Compound, Method, Remark, Nearest-neighbour V–Se distance in charge state +1 [Å], "Bader partial charge on the V atom, cell charge +1 [e]", Total spin magnetisation (q = 0) [μB], Nearest-neighbour V–Se distance in charge state 0 [Å], "Bader partial charge on the V atom, cell charge 0 [e]", Total spin magnetisation (q = -1) [μB]
free-standing 1T-PtSe2 monolayer with one Pt atom replaced by vanadium, HSE06 hybrid DFT, "such sites, shapes and spins missed their lab check", 2.35, 1.44, 1, 2.39, 1.49, 2